At the r2SCAN+SOC level, mobile electrons in C6H4BrCu2N5 in Cc (remark: The undoped crystal's own electrons and holes change the coefficient by 10 μV/K or more up to 10¹⁸ per cm³ at 900 K, and the second set's often at heavier doping and lower temperature too. Those values hang on the gap, and on giving electrons and holes the same relaxation time. r2SCAN usually makes a gap too narrow. HSE06 gives these bands a gap of 2.37 eV; The electrons are so heavy that they may hop rather than move in bands, which the calculation assumes) shows a thermopower S with 1e+18 carriers/cm³ at 300 K of -715 μV/K, a thermopower S with 1e+19 carriers/cm³ at 300 K of -516 μV/K, a thermopower S with 1e+20 carriers/cm³ at 300 K of -318 μV/K and a thermopower S with 1e+21 carriers/cm³ at 300 K of -130 μV/K.
At the r2SCAN+SOC level, holes in LiTiO(PO4) in Pnma shows a thermopower S with 1e+18 carriers/cm³ at 300 K of 694 μV/K, a thermopower S with 1e+19 carriers/cm³ at 300 K of 496 μV/K, a thermopower S with 1e+20 carriers/cm³ at 300 K of 300 μV/K and a thermopower S with 1e+21 carriers/cm³ at 300 K of 119 μV/K.
According to HSE06+SOC, electrons in Zn2Sn2AsP3 in C2 has a thermopower S with 1e+18 carriers/cm³ at 300 K of -200 μV/K, a thermopower S with 1e+19 carriers/cm³ at 300 K of -66 μV/K and a thermopower S with 1e+20 carriers/cm³ at 300 K of -87 μV/K.
According to HSE06+SOC, mobile electrons in LiGaW2O8 in P2/c has a thermopower S with 1e+18 carriers/cm³ at 300 K of -696 μV/K, a thermopower S with 1e+19 carriers/cm³ at 300 K of -498 μV/K, a thermopower S with 1e+20 carriers/cm³ at 300 K of -302 μV/K and a thermopower S with 1e+21 carriers/cm³ at 300 K of -126 μV/K.
At the r2SCAN+SOC level, holes in CdPo in F-43m (remark: The undoped crystal's own electrons and holes change the coefficient by 10 μV/K or more up to 10¹⁹ per cm³ at 300 K, up to 10¹⁹ at 600 K and up to 10²⁰ at 900 K, and the second set's often at heavier doping and lower temperature too. Those values, of which some even have their sign reversed, hang on the gap, and on giving electrons and holes the same relaxation time. r2SCAN can close a real gap. HSE06 gives these bands no gap) shows a thermopower S with 1e+18 carriers/cm³ at 300 K of -30 μV/K, a thermopower S with 1e+19 carriers/cm³ at 300 K of 134 μV/K, a thermopower S with 1e+20 carriers/cm³ at 300 K of 85 μV/K and a thermopower S with 1e+21 carriers/cm³ at 300 K of 24 μV/K.
At the HSE06+SOC level, mobile electrons in Ag2CdSiTe4 in I-42m shows a thermopower S with 1e+18 carriers/cm³ at 300 K of -218 μV/K, a thermopower S with 1e+19 carriers/cm³ at 300 K of -80 μV/K and a thermopower S with 1e+20 carriers/cm³ at 300 K of -60 μV/K.
According to r2SCAN+SOC, mobile electrons in petedunnite (CaZnSi2O6) in C2/c has a thermopower S with 1e+18 carriers/cm³ at 300 K of -382 μV/K, a thermopower S with 1e+19 carriers/cm³ at 300 K of -194 μV/K and a thermopower S with 1e+20 carriers/cm³ at 300 K of -59 μV/K.
At the r2SCAN+SOC level, mobile electrons in KLiTe in P4/nmm shows a thermopower S with 1e+18 carriers/cm³ at 300 K of -326 μV/K, a thermopower S with 1e+19 carriers/cm³ at 300 K of -146 μV/K and a thermopower S with 1e+20 carriers/cm³ at 300 K of -41 μV/K.
At the HSE06+SOC level, holes in SiP2O7 in P2_1/c shows a thermopower S with 1e+18 carriers/cm³ at 300 K of 646 μV/K, a thermopower S with 1e+19 carriers/cm³ at 300 K of 448 μV/K, a thermopower S with 1e+20 carriers/cm³ at 300 K of 253 μV/K and a thermopower S with 1e+21 carriers/cm³ at 300 K of 86 μV/K.
At the r2SCAN+SOC level, mobile electrons in ordered Ga0.25Al0.75N in Pmn2_1 shows a thermopower S with 1e+18 carriers/cm³ at 300 K of -337 μV/K, a thermopower S with 1e+19 carriers/cm³ at 300 K of -155 μV/K and a thermopower S with 1e+20 carriers/cm³ at 300 K of -43 μV/K.
At the r2SCAN+SOC level, holes in zircon TbVO4 shows a thermopower S with 1e+18 carriers/cm³ at 300 K of 730 μV/K, a thermopower S with 1e+19 carriers/cm³ at 300 K of 532 μV/K, a thermopower S with 1e+20 carriers/cm³ at 300 K of 336 μV/K and a thermopower S with 1e+21 carriers/cm³ at 300 K of 158 μV/K.
According to HSE06+SOC, mobile electrons in Mg2ZnN2 in I4/mmm has a thermopower S with 1e+18 carriers/cm³ at 300 K of -508 μV/K, a thermopower S with 1e+19 carriers/cm³ at 300 K of -312 μV/K, a thermopower S with 1e+20 carriers/cm³ at 300 K of -135 μV/K and a thermopower S with 1e+21 carriers/cm³ at 300 K of -37 μV/K.
At the HSE06+SOC level, mobile electrons in Ag2InGaS4 in I-4 shows a thermopower S with 1e+18 carriers/cm³ at 300 K of -277 μV/K, a thermopower S with 1e+19 carriers/cm³ at 300 K of -109 μV/K and a thermopower S with 1e+20 carriers/cm³ at 300 K of -29 μV/K.
According to HSE06+SOC, mobile electrons in Sr2BiSbO6 in C2/m has a thermopower S with 1e+18 carriers/cm³ at 300 K of -424 μV/K, a thermopower S with 1e+19 carriers/cm³ at 300 K of -237 μV/K, a thermopower S with 1e+20 carriers/cm³ at 300 K of -101 μV/K and a thermopower S with 1e+21 carriers/cm³ at 300 K of -48 μV/K.
At the r2SCAN+SOC level, mobile electrons in Ba2BiAlO6 in Fm-3m (remark: The undoped crystal's own electrons and holes change the coefficient by 10 μV/K or more up to 10¹⁸ per cm³ at 600 K and up to 10¹⁹ at 900 K, and the second set's often at heavier doping and lower temperature too. Those values hang on the gap, and on giving electrons and holes the same relaxation time. r2SCAN usually makes a gap too narrow. HSE06 gives these bands a gap of 1.24 eV) shows a thermopower S with 1e+18 carriers/cm³ at 300 K of -246 μV/K, a thermopower S with 1e+19 carriers/cm³ at 300 K of -92 μV/K and a thermopower S with 1e+20 carriers/cm³ at 300 K of -28 μV/K.
At the r2SCAN+SOC level, mobile electrons in LiH4IO6·H2O in P-1 shows a thermopower S with 1e+18 carriers/cm³ at 300 K of -466 μV/K, a thermopower S with 1e+19 carriers/cm³ at 300 K of -272 μV/K, a thermopower S with 1e+20 carriers/cm³ at 300 K of -106 μV/K and a thermopower S with 1e+21 carriers/cm³ at 300 K of -21 μV/K.
According to HSE06+SOC, holes in PtTiO4 in I41md has a thermopower S with 1e+18 carriers/cm³ at 300 K of 641 μV/K, a thermopower S with 1e+19 carriers/cm³ at 300 K of 443 μV/K, a thermopower S with 1e+20 carriers/cm³ at 300 K of 250 μV/K and a thermopower S with 1e+21 carriers/cm³ at 300 K of 89 μV/K.
At the HSE06+SOC level, holes in TiFeRhAl in F-43m shows a thermopower S with 1e+18 carriers/cm³ at 300 K of 501 μV/K, a thermopower S with 1e+19 carriers/cm³ at 300 K of 307 μV/K, a thermopower S with 1e+20 carriers/cm³ at 300 K of 137 μV/K and a thermopower S with 1e+21 carriers/cm³ at 300 K of 34 μV/K.
At the HSE06+SOC level, holes in monoclinic ScOF in P2_1/c shows a thermopower S with 1e+18 carriers/cm³ at 300 K of 742 μV/K, a thermopower S with 1e+19 carriers/cm³ at 300 K of 544 μV/K, a thermopower S with 1e+20 carriers/cm³ at 300 K of 347 μV/K and a thermopower S with 1e+21 carriers/cm³ at 300 K of 162 μV/K.
According to HSE06+SOC, electrons in Ba2(NO3)(OH)3 in P-62m (remark: The electrons are so heavy that they may hop rather than move in bands, which the calculation assumes) has a thermopower S with 1e+18 carriers/cm³ at 300 K of -679 μV/K, a thermopower S with 1e+19 carriers/cm³ at 300 K of -481 μV/K, a thermopower S with 1e+20 carriers/cm³ at 300 K of -287 μV/K and a thermopower S with 1e+21 carriers/cm³ at 300 K of -120 μV/K.
At the HSE06+SOC level, holes in ZnZr(SO4)3 in R3c (remark: The holes are so heavy that they may hop rather than move in bands, which the calculation assumes) shows a thermopower S with 1e+18 carriers/cm³ at 300 K of 781 μV/K, a thermopower S with 1e+19 carriers/cm³ at 300 K of 583 μV/K, a thermopower S with 1e+20 carriers/cm³ at 300 K of 384 μV/K and a thermopower S with 1e+21 carriers/cm³ at 300 K of 185 μV/K.
At the r2SCAN+SOC level, mobile electrons in Ga4SnSb2Se in I-42m (remark: The undoped crystal's own electrons and holes change the coefficient by 10 μV/K or more up to 10¹⁸ per cm³ at 600 K and up to 10¹⁹ at 900 K, and the second set's often at heavier doping and lower temperature too. Those values hang on the gap, and on giving electrons and holes the same relaxation time. r2SCAN usually makes a gap too narrow. HSE06 gives these bands a gap of 0.59 eV) shows a thermopower S with 1e+18 carriers/cm³ at 300 K of -188 μV/K, a thermopower S with 1e+19 carriers/cm³ at 300 K of -118 μV/K and a thermopower S with 1e+20 carriers/cm³ at 300 K of -47 μV/K.
According to r2SCAN+SOC, mobile electrons in BaNpO4(OH)·H2O in P-1 (remark: The undoped crystal's own electrons and holes change the coefficient by 10 μV/K or more up to 10¹⁹ per cm³ at 900 K, and the second set's often at heavier doping and lower temperature too. Those values, of which some even have their sign reversed, hang on the gap, and on giving electrons and holes the same relaxation time. r2SCAN usually makes a gap too narrow. HSE06 gives these bands a gap of 3.18 eV; The electrons are so heavy that they may hop rather than move in bands, which the calculation assumes) has a thermopower S with 1e+18 carriers/cm³ at 300 K of -775 μV/K, a thermopower S with 1e+19 carriers/cm³ at 300 K of -576 μV/K, a thermopower S with 1e+20 carriers/cm³ at 300 K of -377 μV/K and a thermopower S with 1e+21 carriers/cm³ at 300 K of -170 μV/K.
According to HSE06+SOC, holes in SbO(AsO4) in P2_12_12_1 (remark: The holes are so heavy that they may hop rather than move in bands, which the calculation assumes) has a thermopower S with 1e+18 carriers/cm³ at 300 K of 762 μV/K, a thermopower S with 1e+19 carriers/cm³ at 300 K of 563 μV/K, a thermopower S with 1e+20 carriers/cm³ at 300 K of 365 μV/K and a thermopower S with 1e+21 carriers/cm³ at 300 K of 162 μV/K.
According to HSE06+SOC, mobile electrons in K2(OH)Br in P2_1/m has a thermopower S with 1e+18 carriers/cm³ at 300 K of -383 μV/K, a thermopower S with 1e+19 carriers/cm³ at 300 K of -194 μV/K and a thermopower S with 1e+20 carriers/cm³ at 300 K of -59 μV/K.
According to HSE06+SOC, mobile electrons in delta-UO3 has a thermopower S with 1e+18 carriers/cm³ at 300 K of -744 μV/K, a thermopower S with 1e+19 carriers/cm³ at 300 K of -546 μV/K, a thermopower S with 1e+20 carriers/cm³ at 300 K of -348 μV/K and a thermopower S with 1e+21 carriers/cm³ at 300 K of -154 μV/K.
At the r2SCAN+SOC level, mobile electrons in InSbSe2 in R-3m (remark: The undoped crystal's own electrons and holes change the coefficient by 10 μV/K or more up to 10²⁰ per cm³ at 300 K, up to 10²⁰ at 600 K and up to 10²⁰ at 900 K, and the second set's often at heavier doping and lower temperature too. Those values, of which some even have their sign reversed, hang on the overlap, and on giving electrons and holes the same relaxation time. r2SCAN can close a real gap. HSE06 gives these bands no gap) shows a thermopower S with 1e+18 carriers/cm³ at 300 K of 2 μV/K, a thermopower S with 1e+19 carriers/cm³ at 300 K of -6 μV/K, a thermopower S with 1e+20 carriers/cm³ at 300 K of -48 μV/K and a thermopower S with 1e+21 carriers/cm³ at 300 K of -34 μV/K.
At the r2SCAN+SOC level, mobile electrons in PX-phase PbTiO3 shows a thermopower S with 1e+18 carriers/cm³ at 300 K of -528 μV/K, a thermopower S with 1e+19 carriers/cm³ at 300 K of -332 μV/K, a thermopower S with 1e+20 carriers/cm³ at 300 K of -151 μV/K and a thermopower S with 1e+21 carriers/cm³ at 300 K of -30 μV/K.
At the HSE06+SOC level, mobile electrons in WSe2 in P-6m2 shows a thermopower S with 1e+18 carriers/cm³ at 300 K of -536 μV/K, a thermopower S with 1e+19 carriers/cm³ at 300 K of -341 μV/K, a thermopower S with 1e+20 carriers/cm³ at 300 K of -169 μV/K and a thermopower S with 1e+21 carriers/cm³ at 300 K of -64 μV/K.
At the r2SCAN+SOC level, mobile electrons in C6H8AgN3O2 in P2_1 shows a thermopower S with 1e+18 carriers/cm³ at 300 K of -658 μV/K, a thermopower S with 1e+19 carriers/cm³ at 300 K of -459 μV/K, a thermopower S with 1e+20 carriers/cm³ at 300 K of -262 μV/K and a thermopower S with 1e+21 carriers/cm³ at 300 K of -78 μV/K.
According to r2SCAN+SOC, holes in Y2Hf2O5S2 in I4/mmm has a thermopower S with 1e+18 carriers/cm³ at 300 K of 518 μV/K, a thermopower S with 1e+19 carriers/cm³ at 300 K of 322 μV/K, a thermopower S with 1e+20 carriers/cm³ at 300 K of 148 μV/K and a thermopower S with 1e+21 carriers/cm³ at 300 K of 22 μV/K.
At the r2SCAN+SOC level, holes in ordered Hf0.5Ti0.5O2 in P2/c shows a thermopower S with 1e+18 carriers/cm³ at 300 K of 665 μV/K, a thermopower S with 1e+19 carriers/cm³ at 300 K of 468 μV/K, a thermopower S with 1e+20 carriers/cm³ at 300 K of 276 μV/K and a thermopower S with 1e+21 carriers/cm³ at 300 K of 118 μV/K.